Simulation summary

* second transition state of Si-O bond breaking during aqueous etching of SiO2 with H3PO4 (modeled by the SiF3-OSi(OSiH3)3 cluster), 3 further explicit waters, etchant at 1 mol/L, associative path; at this point: H transfer: ωB97M-V/SMD//B3LYP-D4 Si-O Wiberg bond order (bond to the leaving group) 0.45, intrinsic atomic orbital charge on the central Si 2.04 e, intrinsic atomic orbital charge on the leaving O -0.90 e
* second intermediate state on the reaction path for Si–O bond rupture by HF in water-solvated Si(OSiH3)F2-OSiH3 (cluster model for SiO2), 4 further explicit waters, etchant at 1 mol/L, associative path; at this point: adduct: ωB97M-V/SMD//B3LYP-D4 Si-O Wiberg bond order (bond to the leaving group) 0.51, intrinsic atomic orbital charge on the central Si 1.93 e, intrinsic atomic orbital charge on the leaving O -0.98 e
* the first transition state in the aqueous cleavage of the Si-O bond of Si(OSiH3)2(CH3)-OSiH3 (a cluster model of a low-k organosilicate) by HF2⁻ with NH4⁺, 3 further explicit waters, etchant at 1 mol/L, its parts already together, associative path; at this point: Si-F forms: ωB97M-V/SMD//B3LYP-D4 Si-O Wiberg bond order (bond to the leaving group) 0.58, intrinsic atomic orbital charge on the central Si 1.78 e, intrinsic atomic orbital charge on the leaving O -1.01 e, Si-F Wiberg bond order (forming bond) 0.23
* the third transition state in the aqueous cleavage of the Si-O bond of Si(OSiH3)2F-OSiH3 (a cluster model of SiO2) by water (helped by H2PO4⁻), 3 further explicit waters, etchant at 1 mol/L, associative path; at this point: H transfer: ωB97M-V/SMD//B3LYP-D4 Si-O Wiberg bond order (bond to the leaving group) 0.40, intrinsic atomic orbital charge on the central Si 1.91 e, intrinsic atomic orbital charge on the leaving O -0.89 e
* first transition state in the aqueous cleavage of the Si-O bond of SiF3-OB(OH)3⁻ (a cluster model of borosilicate glass) by water, 3 further explicit waters, in pure water, associative path; at this point: Si-O forms: ωB97M-V/SMD//B3LYP-D4 Si-O Wiberg bond order (bond to the leaving group) 0.87, intrinsic atomic orbital charge on the central Si 2.06 e, intrinsic atomic orbital charge on the leaving O -0.91 e, Si-O Wiberg bond order (forming bond) 0.16
* first transition state in the aqueous cleavage of the Si-O bond of SiF3-OSi(CH3)3 (a cluster model of a silylated oxide or low-k film) by water (helped by H3PO4), 3 further explicit waters, etchant at 1 mol/L, associative path; at this point: Si-O forms: ωB97M-V/SMD//B3LYP-D4 Si-O Wiberg bond order (bond to the leaving group) 0.75, intrinsic atomic orbital charge on the central Si 2.06 e, intrinsic atomic orbital charge on the leaving O -0.99 e, Si-O Wiberg bond order (forming bond) 0.22
* second transition state in the aqueous cleavage of the Si-O bond of Si(C3H7)(OH)2-OSiH3 (a cluster model of a low-k film or a silane's monolayer) by HF with H3O⁺, 3 further explicit waters, etchant at 1 mol/L, its parts already together, associative path; at this point: 2 H transfers: ωB97M-V/SMD//B3LYP-D4 Si-O Wiberg bond order (bond to the leaving group) 0.42, intrinsic atomic orbital charge on the central Si 1.83 e, intrinsic atomic orbital charge on the leaving O -0.92 e
* second transition state in the aqueous cleavage of the Si-O bond of SiH2(SiH3)-OH (a cluster model of silicon) by HF2⁻, 3 further explicit waters, etchant at 1 mol/L, associative path; at this point: Si-O breaks and 2 H transfers: ωB97M-V/SMD//B3LYP-D4 Si-O Wiberg bond order (bond to the leaving group) 0.39, intrinsic atomic orbital charge on the central Si 0.92 e, intrinsic atomic orbital charge on the leaving O -0.80 e
* the first intermediate in the aqueous cleavage of the Si-O bond of SiF3-OSi(OH)3 (a cluster model of SiO2) by H3PO4 with H3O⁺, 3 further explicit waters, etchant at 1 mol/L, its parts already together, associative path; at this point: adduct: ωB97M-V/SMD//B3LYP-D4 Si-O Wiberg bond order (bond to the leaving group) 0.69, intrinsic atomic orbital charge on the central Si 2.04 e, intrinsic atomic orbital charge on the leaving O -1.02 e
* TS1 of Si(OH)3-OSi(OH)3 + H2O (Si–O scission, NH3-assisted, aqueous, SiO2 cluster model), 3 further explicit waters, etchant at 1 mol/L, associative path; at this point: Si-O forms and H transfer: ωB97M-V/SMD//B3LYP-D4 Si-O Wiberg bond order (bond to the leaving group) 0.67, intrinsic atomic orbital charge on the central Si 1.89 e, intrinsic atomic orbital charge on the leaving O -1.02 e, Si-O Wiberg bond order (forming bond) 0.32
* the third transition state in the aqueous cleavage of the Si-O bond of Si-OH at a corner of the cage Si4O6, whose other corners bear H (a cluster model of SiO2) by H3PO4, 3 further explicit waters, etchant at 1 mol/L, associative path; at this point: Si-O breaks: ωB97M-V/SMD//B3LYP-D4 Si-O Wiberg bond order (bond to the leaving group) 0.17, intrinsic atomic orbital charge on the central Si 1.90 e, intrinsic atomic orbital charge on the leaving O -0.75 e
* the third intermediate in the aqueous cleavage of the Si-O bond of SiF3-OGe(OH)3 (a cluster model of SiGe's oxide) by water (helped by H3PO4), 3 further explicit waters, etchant at 1 mol/L, associative path; at this point: adduct: ωB97M-V/SMD//B3LYP-D4 Si-O Wiberg bond order (bond to the leaving group) 0.70, intrinsic atomic orbital charge on the central Si 2.03 e, intrinsic atomic orbital charge on the leaving O -0.97 e